Simulation summary

Crystal	Symmetry	System	Theory	Remark	Result
La6GaPb2	Amm2, No. 38	-	HSE	-	calculated band gap 0.0 eV
inverse Heusler Mn2CoGe	-	[110] axis strained uniaxially by +2.4%	GGA-PBEsol	doubtful	density of states within about 0.2 eV of the Fermi level 0.811 states/eV per atom; mean Fermi velocity 1.242 10⁵ m/s; spin polarisation near the Fermi level 96.55 %; largest spin moment on one atom 2.647 μB; energy relative to the unstrained cell 4.830 meV/atom; uniaxial stress, positive in tension 6.049 GPa
Ni4V2Ge5	Ibam, No. 72	uniaxially strained by +2% along [100], zero transverse strain	r²SCAN	-	mean distance to the nearest neighbour 2.405 Å; shortest distance from Ge to its first shell of neighbours 2.340 Å; longest distance from Ge to its first shell of neighbours 2.662 Å
Nb2WMoSe8	Pmm2, No. 25	-	GFN1-xTB (tight binding)	-	density of states within about 0.4 eV of the Fermi level 0.563 states/eV per atom
BaLuMn2O6	P4/mmm, No. 123	-	GGA-PBEsol	-	formation energy -2.5 eV per atom
Ca2LaInSi	I4mm, No. 107	-1% (001) biaxial strain	r²SCAN	-	density of states within about 0.2 eV of the Fermi level 0.930 states/eV per atom; energy relative to the unstrained cell 1.510 meV/atom; mean in-plane stress, positive in tension -0.809 GPa
InB2N3	P63/m, No. 176	pressure: 2 GPa	B1WC	-	calculated band gap 2.8 eV
Cu2HgGeS2Se2	Fmm2, No. 42	-	r²SCAN	-	lattice constant a 7.970 Å; lattice constant b 8.011 Å; lattice constant c 10.79 Å; density 5.997 g/cm³; mean distance to the nearest neighbour 2.349 Å